Benchmark for barium hexaferrite (BaFe12O19)

Young's modulus: lab: 152 GPa (298 K, isotropic material); 180 GPa (ceramic, 296 K, sintered magnet) | calculated: r2SCAN+U 212 GPa
Lattice constant a: lab: 5.89 Å (hexagonal, 298 K) | calculated: r2SCAN+rVV10 5.858 Å; revPBE 5.929 Å; PBE+U 5.967 Å; PBE0 5.889 Å; PBE 5.874 Å; r2SCANh 5.876 Å; PBEsol 5.606 Å; LAK 5.933 Å; LDA 5.49 Å; r2SCAN+D4 5.862 Å; HSEsol 5.842 Å; r2SCAN 5.87 Å; HSE06 5.89 Å; r2SCAN0 5.872 Å
Lattice constant c: lab: 23.19 Å (M-type hexaferrite, single crystal, bulk, flux grown, XRD); 23.22 Å (magnetoplumbite); 23 Å (M-type hexaferrite) | calculated: BLYP 23.58 Å; PBE 23.25 Å; r2SCAN 23.11 Å; r2SCAN0 23.03 Å; B3LYP 23.42 Å; PBEsol 22.16 Å; LDA 21.93 Å; HSE06 23.17 Å; MS2 21.6 Å; rVV10 22.59 Å; r2SCANh 23.1 Å; LAK 23.35 Å; PBE0 23.16 Å; r2SCAN+rVV10 23.03 Å
Net moment: lab: 0.625 μB (saturation moment per atom, M-type hexagonal ferrite (magnetoplumbite), 0 K); 0.622 μB (saturation moment per atom, M-type hexagonal ferrite, per formula unit, at 0 K); 0.616 μB (saturation moment per atom, M-type magnetoplumbite) | calculated: PBE 0.623 μB/atom; RPBE 0.625 μB/atom; rVV10 0.501 μB/atom; PBE+U 0.625 μB/atom; B3LYP 0.625 μB/atom; r2SCAN 0.625 μB/atom; PBEsol 0.511 μB/atom; r2SCAN+rVV10 0.625 μB/atom; r2SCAN0 0.625 μB/atom; BLYP 0.623 μB/atom; HSE06 0.625 μB/atom; revPBE 0.625 μB/atom; PBE0 0.625 μB/atom; LAK 0.625 μB/atom